DFT results

| crystal | case | functional | remark | ¹⁷O NMR quadrupolar coupling parameter C_Q [MHz] | quadrupolar asymmetry parameter η_Q |
|---|---|---|---|---|---|
| amorphous InGaZnO4 generated with a cooling rate of 270 K/ps | O atom (bonded to 3 In; 2.75 Å from the defect) at an O vacancy holding two H (charge 0; as two H on metals; the missing O was bonded to 2 In and 2 Zn; nearest metals Zn at 1.8 Å, Zn at 2.0 Å, In at 2.2 Å, Ga at 3.4 Å and Ga at 3.5 Å) | r²SCAN | such values missed their lab check; a learned potential made the glass; includes a lasting rearrangement of the glass | 5.66 | 0.63 |